HSE06 run on Zr3Ru3Ge2Si [#189] finished: average volume per atom = 16 Å³ per atom
vdW-DF3-opt1 run on Ta5W [#123], (110) surface plane, slab thickness = 9.2 Å (remark: doubtful) finished: DOS near EF (about ±0.2 eV) = 1.026 states/eV per atom